Calculated properties

According to r2SCAN+rVV10, a surface Hf atom (bonded to 6 O and H; 1.2 Å below the adsorbate-free surface's top heavy atom) beside intact adsorbed trisilylamine on bare (001) surface of monoclinic HfO$_2$ (θ = 0.95 nm⁻²) (remark: the surface is metastable, as it has a lower form; at best metastable, as a reacted form is lower; a bond of the surface opens) has a minimum bond distance r$_{min}$(Hf–O) of 1.99 Å, a longest Hf–O bond length of 2.32 Å and a Hf–H bond length of 2.24 Å.